First-principles data

RPBE predicts that La in bcc Mo at the Σ = 3 symmetric tilt boundary, GB plane (112), rotation axis [1-10] (0.73 nm² per solute atom) (remark: only its sign in r2SCAN was checked against measurements) has a Rice-Wang change in work of separation per solute atom, solute left in its as-cleaved position (negative if embrittling) of -4.05 eV.
r²SCAN+rVV10 gives the reaction N-Ti(NH2)(NMe2)2* + NH3 → N-Ti(NH2)2(NMe2)* + HNMe2 (co-reactant's ligand exchange; following N-H* + Ti(NMe2)4 → N-Ti(NMe2)3* + HNMe2 and then N-Ti(NMe2)3* + NH3 → N-Ti(NH2)(NMe2)2* + HNMe2; the grafted Ti is bonded to one NH of the surface) on β-Si3N4(0001) terminated with 6.0 NH2 and 6.0 NH groups per nm² (computational cell spanning 1.50 nm^2) a zero-point vibrational energy (ZPVE) correction to the barrier from the adsorbed state of -0.11 eV, a ZPE(TS) − ZPE(separated reactants) of -0.04 eV, a ZPE correction to E_ads (before reaction) of 0.07 eV and a reaction zero-point energy change ΔZPE (infinitely separated reactants to infinitely separated products) of 0.02 eV.
PBE0-D3(BJ)/SMD//B3LYP-D4 with no outer waters and a literature proton hydration energy gives the reaction [Zn(C2H6O7P2)(H2O)4](aq) ⇌ [Zn(C2H5O7P2)(H2O)4]⁻(aq) + H⁺(aq) (ligand, in any protonation state: 1-hydroxyethane-1,1-diphosphonate) (remark: the same calculation in ωB97M-V/SMD missed its lab check; the method's mean absolute error on like measurements is 4.1 log units) a pKa (25 °C) of 7.4.
DD-PBE0 on HSE06 geometries gives the (Ga_Si + F_C) complex in 4H-CSi (4H polytype, charge +1, spin 1/2, on the hexagonal site of Si and the quasi-cubic site of C, about C1 symmetry, nucleus: Si with 4 C at 1.87 to 1.90 Å, 2.92 Å from the atom with the most spin) (remark: this charge is never the stable one) a Voronoi atomic spin population ρ of 0.023 electrons.
HSE06 gives zinc-site technetium in wurtzite ZnO (charge +2, spin 1/2, about Cs symmetry, nucleus: O with 3 Zn at 2.02 Å and 1 Tc at 2.09 Å, 2.09 Å from the atom with the most spin) (remark: the ground state is unsure; rough, as it's sensitive to the k-mesh) an a_iso(¹⁷O) of -0.40 MHz and an axial component of the ¹⁷O hyperfine tensor, (A∥ − A_iso)/2 of -5.69 MHz.
HSE06-D3(BJ)//r²SCAN+rVV10 predicts that the ligand transfer F* + HCOOH → HCOO* + HF, which hands HCOO to a top Sc atom (originally bonded to 5 F) on ScF3(100) surface at its five-coordinated site (in-plane supercell area: 1.62 nm2) (remark: not checked against measurements; the product has a lower form) has a net reaction energy including product desorption, relative to the separated reactants of -0.08 eV and a product desorption energy of 1.28 eV.
r²SCAN + Landauer transport gives Co_Sc substitution at the Σ5 (310)[001] STGB in Cu3Au-type Al3Sc (solute coverage 1.89 atoms/nm²) (remark: this method missed its lab check on pure metals' clean boundaries; may not be converged) a solute-induced increase in specific grain boundary resistance of 0.33 fΩ m², a resistance-area product of 2.12 fΩ m², a 1 − T̄ (T̄ = mean electron transmission probability) of 55.1 % and a ballistic Landauer conductance per unit area of 0.2597 ×10¹⁵ S/m².
harmonic transition-state theory on optB88-vdW//rev-vdW-DF2 predicts that the reaction ScCp2* → Sc(cyclo[CCHCHCHCH])(Cp)* + H* on Sc/Si-terminated ScSi(010) (axes c < a < b) (remark: the same calculation in rev-vdW-DF2 missed its lab check on barriers) has a base-10 logarithm of the forward reaction rate constant in s⁻¹ at 200 °C of 6.8, a base-10 logarithm of the forward reaction rate constant in s⁻¹ at 300 °C of 7.9, a base-10 logarithm of the forward reaction rate constant in s⁻¹ at 400 °C of 8.7 and a log10(k_rev/s⁻¹) at 300 °C, per site at unit coverages of 4.1.